Within DD-PBE0 on HSE06 geometries, a fluorine–tin defect pair (F<sub>i</sub>–Sn<sub>Ga</sub>) in wurtzite GaN [P6<sub>3</sub>mc] (charge +1, spin 1/2, about C1 symmetry, nucleus: Ga with 4 N at 1.89 to 1.95 Å, 1.89 Å from the atom with the most spin) (remark: the isotropic part lacks core polarization) is found to have an isotropic hf interaction constant a of ⁶⁹Ga of -102 MHz and a dipolar hyperfine coupling T(⁶⁹Ga) (A∥ = A<sub>iso</sub> + 2T) of 2.30 MHz.